Computed values

At the r2SCAN meta-GGA level, interstitial nickel atom at a 30° Shockley partial dislocation in Ge (germanium) [Fd-3m] (Burgers vector 1/6⟨112⟩, line along ⟨110⟩, glide plane (111), core structure: glide set, with its core atoms paired along the line, one defect per 16.1 Å of line) shows a distance from Ni to its nearest atom (in the bulk, charge 0) of 2.40 Å, a Löwdin charge of Ni (in the bulk, charge 0) of 0.49 e and a relaxation volume (in the bulk, charge 0) of 7.5 Å³.
According to r2SCAN meta-GGA, Ni_i in amorphous Al2SiO5 (charge +1, mean over cells' lowest sites) (remark: this method missed its lab check; a learned potential made the glass) has a distance from Ni to its nearest atom of 1.94 Å.
At the r2SCAN meta-GGA level, Ni interstitial at the perfect screw dislocation in GaP (gallium phosphide) [F-43m] (Burgers vector 1/2⟨110⟩, line along ⟨110⟩, core structure: glide set, reconstructed with a double period, one defect per 15.4 Å of line) shows a distance from Ni to its nearest atom (in the bulk, charge 0) of 2.26 Å, a Löwdin charge of Ni (in the bulk, charge 0) of 0.52 e and a relaxation volume (in the bulk, charge 0) of 6.0 Å³.
At the r2SCAN meta-GGA level, Ni_i in amorphous MgAl2O4 (charge -1, mean over cells' lowest sites) (remark: this method missed its lab check; a learned potential made the glass) shows a distance from Ni to its nearest atom of 2.09 Å.
According to r2SCAN meta-GGA, an interstitial Ni atom in densified a-SiO2 (charge 0, mean over cells' lowest sites) (remark: this method missed its lab check; the glass is a bond-switching model) has a distance from Ni to its nearest atom of 1.81 Å.
According to r2SCAN meta-GGA, an extra Ni atom in amorphous fluorosilicate glass (SiOF) with 7% F (charge -1, mean over cells' lowest sites) (remark: this method missed its lab check; the glass is a bond-switching model) has a distance from Ni to its nearest atom of 2.00 Å.